aluminum fluoride (AlF$_3$), Al recoil, α-AlF$_3$, 6 F neighbours, 176-atom supercell at 0 K, PKA direction [-0.28 1 -0.72 -0.28], 24° from the closest bond direction, impact parameter 0.8 Å with the F atom 1.6 Å ahead / r2SCAN molecular dynamics (remark: not checked against measurements; a lower window of damage may have been missed; from the kinematics of one head-on collision with a free atom) / lowest H ion impact energy that can deliver the threshold recoil for any residual damage: 510 eV / lowest He ion impact energy that can deliver the threshold recoil for any residual damage: 157 eV / lowest B ion impact energy that can deliver the threshold recoil for any residual damage: 86.7 eV / lowest F ion impact energy that can deliver the threshold recoil for any residual damage: 73.0 eV / lowest Ar ion impact energy that can deliver the threshold recoil for any residual damage: 73.6 eV / lowest As ion impact energy that can deliver the threshold recoil for any residual damage: 90.9 eV
carbon (C) [Fd$\bar{3}$m], substitutional platinum impurity, spin magnetic moments of 0 and 1 μB in charge states +2 and +1, respectively / DD-r2SCAN (remark: such values missed their lab check) / vertical photoluminescence energy for electron capture at charge +2: 4.02 eV / E$_{opt}$ (vertical), electron photoionization to the conduction band from charge +1: 4.58 eV / vertical optical emission energy, defect to valence band, charge +1 before capture: 1.01 eV / vertical valence-band-to-defect transition energy, initial charge +2: 1.57 eV
undoped tetragonal Hf$_{0.5}$Zr$_{0.5}$O$_2$ (P42/nmc) with charge-uncompensated vacancies on 3.12% of O sites, polar-phase (111) in-plane lattice, ε$_∥$ = +2%, this phase in its lowest-energy epitaxial orientation, single quasirandom Hf$_{16}$Zr$_{16}$O$_{62}$ supercell / LDA (remark: the same calculation in r2SCAN+rVV10 missed its lab check; the tetragonal cell is distorted, and is tetragonal only on average) / total energy relative to the ferroelectric orthorhombic (Pca2_1) film: 16.2 meV per formula unit
layered hexagonal GaN alloyed with Ca and Ge (25% and 25% of the cation sublattice, respectively), flat layers imposed, zero external stress, random alloy modelled by one Ga$_{24}$Ca$_{12}$Ge$_{12}$N$_{48}$ SQS / r2SCAN+rVV10 / effective CN of N: 3.3 / mean bond length around N: 1.975 Å
bare θ-TaN(0001), ending in Ta, Cl atom (in Cl2Hf; bonded to Hf, and to Ta of the surface; one of 2 alike) of reacted HfCl4 (split into Cl2Hf (on Ta) and 2 × Cl (on Ta)), θ = 1.12 nm⁻² / PBEsol ΔSCF on r2SCAN+rVV10 geometries (remark: its lab check passed, but had no case like this; the surface is metastable, as it has a lower form; other products may be lower) / E$_B$(Cl 2p3/2) (E$_F$ = 0, calibrated to one experimental line): 199.15 eV
bixbyite In2O3 [Ia-3], N on O's site next to Ti on In's site, in its lowest form at each charge / DD-r2SCAN (remark: not checked against measurements) / E(0/+2) - E$_{VBM}$: 2.15 eV / pressure coefficient of ε(+2/0) − E$_V$: -11 meV/GPa / pressure coefficient of the depth of the (+2/0) charge transition level below the conduction band edge: 46 meV/GPa
the reaction HI* → H* + I* on Si-terminated Mo3Si(110) precovered with 6.7 I per nm², 1.35 nm² cell / harmonic transition-state theory on optB88-vdW//rev-vdW-DF2 (remark: the same calculation in rev-vdW-DF2 missed its lab check on clean surfaces' barriers; any barrier to entering the layer is left out) / log10 of the probability of reaction per impinging gas molecule at 300 °C, provided the layer does not block it: -3.1
zincblende ZnO with 2.08% of the anion sites occupied by S, supercell of Zn$_{48}$O$_{47}$S, σ$_{ij}$ = 0 for all components / r2SCAN+rVV10 / effective CN of Zn: 4.0 / mean bond length around Zn: 1.970 Å / effective CN of O: 4.0 / mean bond length around O: 1.968 Å / effective CN of S: 4.0 / mean bond length around S: 2.243 Å
near-interface Si vacancy, HfO$_2$/SiO$_2$ on (001) Si$_{0.75}$Ge$_{0.25}$ strained to the Si lattice, site 7.3 Å inside Si$_{0.75}$Ge$_{0.25}$ from interface 4, where the lower (001) face of Si$_{0.75}$Ge$_{0.25}$ meets SiO$_2$, with 1 Ge and 3 Si nearest neighbours / r²SCAN (remark: one site in one model; a nearby site is lower; a lower state of another sort isn't counted; includes a wider rearrangement of the stack; the carrier is trapped on other atoms nearby; not converged with the cell's size; the same calculation in HSE06 missed its lab check) / U_eff (q = 0): 0.25 eV
anatase TiO2 [I41/amd], vanadium (V, which isn't a vacancy) on Ti's site, net spin 1 μB at charge +2 and 0 μB at charge +1 / HSE06 (remark: the same atoms are lower as another defect; from an extrapolated curve; such values missed their lab check) / Franck–Condon energy E$_{FC}$ in final charge state +2, from the ground-state geometry of initial charge state +1: 1.17 eV / Huang–Rhys factor S for relaxation in charge state +2 from the geometry of charge state +1: 27
α-cristobalite SiO2(101) with 4.9 single silanols per nm², Cl atom (in BCl; bonded to B; accepting an H bond from O) of the adsorbed product of the step O-H* + O-BCl2* → (O)2BCl* + HCl (earlier: BCl3 binds at O-H and loses Cl as HCl), coverage 0.61 per nm² / PBEsol ΔSCF on r2SCAN+rVV10 geometries (remark: its lab check passed, but had no case like this; the product may have lower forms) / BE(Cl 2p3/2) relative to E$_{vac}$ of the surface prior to adsorption (single-line experimental calibration): 205.84 eV
Si vacancy with 3 N in place of 3 C beside it near the interface of SiO2 on the polar faces of 4H-SiC, in the 4H-SiC, 3.2 Å away from interface 1 with SiO$_2$, Si face (0001) / HSE06 (remark: one site in one model; the defect moves or rebonds away from this site; not checked against measurements) / passivation reaction energy (negative if exothermic) exchanging atoms with N2 molecules and graphite (Fermi level at mid-gap of 4H-SiC): -8.83 eV